Calculated properties

## Si3N4 on Si(001), Si atom (bonded to 1 O at 1.61 Å and 3 N at 1.67 to 1.77 Å; bonded to the added O; 1.7 Å into the amorphous Si3N4 from the interface) at an N dangling bond (backed by two Si) with O in place of the N (charge 0; 0.6 Å into the amorphous Si3N4 from the interface) in a stack
HSE06 ΔSCF results
remark: atoms' shifts narrowly missed their lab check; one small model of the interface; the frozen core made Si's shifts 12% too large in test molecules; includes this model's interface dipole
core-level Si 2p binding-energy shift (relative to the mean line inside the Si without the defect): 2.89 eV